Calculated properties

Q: What does LAK with a full core hole on r2SCAN geometries give for an O atom (neighbours Ga at 1.81 Å (which has 4 O), Ga at 1.83 Å (4 O), Zn at 2.04 Å (5 O)) in amorphous oxide of Ga and Zn in the atomic ratio 2:1 (quenched structure 7, no defects, broadening of 1 eV, energy axis shifted so the ZnO peak matches experiment) (remark: not checked against measurements; a learned potential made the glass)?
A: The O K-edge XANES peak height (absolute cross section, peak 1 of 3) is 0.97 Mb, the oxygen K-edge photoabsorption cross section at peak 2 of 3 is 0.92 Mb and the O K-edge XAS peak height (absolute cross section, 3rd of 3 peaks) is 0.37 Mb.

Q: What does DD-r2SCAN give for the complex formed by substitutional fluorine on the oxygen site and a zirconium-site vacancy in tetragonal O₄SiZr (I4₁/amd, no. 141) (global-minimum configuration found for each charge state) (remark: not checked against measurements)?
A: The P_min (q = -1, E_F at VBM), lowest principal value of the elastic dipole tensor P_ij (P > 0 for expansion) is -2.3 eV, the middle eigenvalue of the elastic dipole tensor, charge state -1, E_F at the valence band maximum (positive for lattice expansion) is 8.6 eV and the most positive principal value of the elastic dipole tensor for charge state -1, Fermi level pinned at the VBM (positive for an expansive defect) is 15.2 eV.

Task: estimate the rev-vdW-DF2 result for the band of the C-H stretch of CH bonded to two C and two Mo (mixed with the antisymmetric C-H stretch of CH3 bonded to C; one mode per cell) at the reacting site after the step Pt(MeCp)Me3 → Pt(MeCp)Me2* + Me* on clean Mo(110) (1.1 nm² surface cell) (remark: other bonds also changed, which the equation doesn't show; the product may have lower forms).
Answer: average length of the stretching bonds 1.100 Å

Task: estimate the optB88-vdW//rev-vdW-DF2 result for the reaction Pt(CH3)3(Cp)* → Pt(CH2)(CH3)2(Cp)* + H* on Si-terminated PtSi(011) (axes b < a < c) precovered with 15.8 Si per nm² (1.58 nm² cell) (remark: the same calculation in rev-vdW-DF2 missed its lab check on clean surfaces' barriers; the search may have missed a lower arrangement of the layer; it binds differently on the clean surface).
Answer: E_TS(covered) − E_TS(clean), both relative to the gas phase 0.71 eV

Q: What does PBEsol on HSE06 geometries give for an O vacancy (charge +2; 1.5 Å into the amorphous HfO2 from the SiO2/HfO2 interface nearest the channel's upper face; nearest its centre are Hf at 2.1 Å, O at 2.1 Å and Hf at 2.2 Å) in a stack of HfO₂-on-SiO₂ dielectric stack on the (110) surface of silicon (remark: atoms' shifts narrowly missed their lab check; one small model of the interface)?
A: The defect-induced initial-state O 1s core-level shift for one atom 2.5 Å from the defect center is 0.89 eV, the defect-induced initial-state O 1s core-level shift for one atom 2.6 Å from the defect center is 0.69 eV, the defect-induced initial-state O 1s core-level shift for one atom 2.7 Å from the defect center is 0.56 eV, the defect-induced initial-state O 1s core-level shift for one atom 2.9 Å from the defect center is 0.67 eV, the defect-induced initial-state O 1s core-level shift for one atom 3.0 Å from the defect center is 0.22 eV and the defect-induced initial-state O 1s core-level shift for one atom 3.1 Å from the defect center is 0.27 eV.

Task: estimate the HISS result for substitutional Zn on an Hf site near the amorphous HfO₂/amorphous InGaZn₄O₇ interface (depth 1.0 Å in a-HfO₂ from interface 2, CN(O) = 7, E_F at the a-InGaZn₄O₇ VBM, chemical potentials from hcp Zn and hcp Hf) (remark: one site in one model; not converged with the cell's size; a hybrid's energy for a metal is a doubtful reference; not checked against measurements).
Answer: E_f (q = -2) 14.55 eV

Q: What does binary-encounter-Bethe (BEB) theory on G0W0 levels//ωB97X-D3(BJ) give for gaseous Ga(SiCl3)Cl2 (name: dichloro(trichlorosilyl)gallium) (remark: not checked against measurements)?
A: The peak position of the electron-impact ionization cross section is 70 eV.

Task: estimate the PBE0-D3(BJ)/SMD//B3LYP-D4 result for the aqueous cleavage of the Si-N bond of Si(NHSiH3)(NH2)2-NHSiH3 (a cluster model of silicon nitride) by OH⁻ with N(CH3)4⁺ (3 further explicit waters, etchant at 1 mol/L, its parts already together, an alternative to the lowest path found, associative path) (remark: this method missed its lab check; ωB97M-V's Si-N barriers are far below those from measured etch rates).
Answer: Gibbs energy of activation at 25 °C taken as the largest increase from the reactants or any preceding minimum 51.7 kJ/mol

Task: estimate the GGA-PBEsol result for the band of the symmetric N-H stretch of weakly hydrogen-bonded NH2 bonded to Si (one mode per cell) at the reacting site after the step Ru(chd)(CO)3 → Ru(chd)(CO)2* + CO (chd = 1,3-cyclohexadiene) on β-Si₃N₄(0001) covered with NH₂ (6.0 nm⁻²) and NH (6.0 nm⁻²) (1.5 nm² surface cell) (remark: such values missed their lab check in r2SCAN+rVV10; the product may have lower forms).
Answer: ν̃_harm 3395 1/cm

Task: estimate the r²SCAN result for Ti on Mg's site in MgO (Fm-3m) (net spin 0 μB at charge +2 and 1 μB at charge +1) (remark: such values missed their lab check).
Answer: luminescence band width at 0 K for capture of a hole by the defect with charge +1 0.71 eV

Task: estimate the harmonic transition-state theory on RPBE//rev-vdW-DF2 result for the reaction Al(CH3)2Cl* → Al(CH3)2* + Cl* on Al/Sc-terminated Al3Sc(111) precovered with 16.4 Al per nm² (1.16 nm² cell) (remark: the surface itself rearranges; an adsorbed state may be short-lived; may be too fast, as any rise to the separated fragments isn't counted).
Answer: log10 of the forward rate coefficient in s⁻¹ at 200 °C 7.3, log10 of the forward rate coefficient in s⁻¹ at 300 °C 8.3 and log10 of the forward rate coefficient in s⁻¹ at 400 °C 9.0

Q: What does ωB97M-V/SMD//B3LYP-D4 give for the H₃PO₄-induced splitting of the Si–N bond in a water-solvated silicon nitride cluster (SiF₃-N(SiH₃)₂) (extra explicit waters: 6, etchant: 1 M, mechanism: associative) (remark: this method missed its lab check; ωB97M-V's Si-N barriers are far below those from measured etch rates)?
A: The Gibbs energy of activation at 25 °C taken as the largest increase from the reactants or any preceding minimum is 36.7 kJ/mol, the log10 of the Eyring rate constant per bond (s⁻¹) at 25 °C and 1 M etchant is 6.4 and the log_10 of the per-bond second-order Eyring rate constant (M⁻¹ s⁻¹) at 25 °C in the dilute limit is 6.4.

Q: What does LAK on r2SCAN geometries give for Si (Fd-3m) with Zn on 3.12% of the Si sites (1.5×10²¹ cm⁻³) (periodic array of neutral dopants, at the undoped r2SCAN lattice, no spin-orbit coupling) (remark: not checked against measurements)?
A: The number of free holes contributed by each dopant atom is 2.

Task: estimate the r2SCAN on HSE06 geometries result for As on N's site next to B on Ga's site in wurtzite GaN (P63mc) (charge +1, spin 1/2, about Cs symmetry, nucleus: N with 4 Ga at 1.93 to 1.96 Å, 3.38 Å from the atom with the most spin, mean of 2 alike).
Answer: ¹⁴N quadrupole coupling constant e²qQ/h 0.37 MHz and atomic spin population (Voronoi partitioning) 0.040 electrons

Task: estimate the PBEsol on r2SCAN geometries result for Al impurity in cubic CHf (Fm3̄m, no. 225) (rich limits from the elemental reference phases or the onset of spontaneous vacancy formation, neglecting secondary compound phases) (remark: the same calculation in r2SCAN missed its lab check).
Answer: equilibrium activation energy Q for diffusion via C vacancies in the Hf-rich limit, measured from its lowest-energy site 3.14 eV and equilibrium activation energy Q for diffusion via C vacancies in the C-rich limit, measured from its lowest-energy site 6.79 eV

Task: estimate the HSE06 on r2SCAN+rVV10 geometries result for Gd:HfO₂ in the antipolar Pbca phase, 6.25 cation% Gd, with compensating V_O on 1.56% of O sites (ε_xx = ε_yy = -3% referred to the polar phase's (111) plane, this phase's own lowest-energy orientation, one SQS realization, Hf₃₀Gd₂O₆₃) (remark: not checked against measurements).
Answer: energy relative to the polar o-phase (Pca2_1) film -9.9 meV per formula unit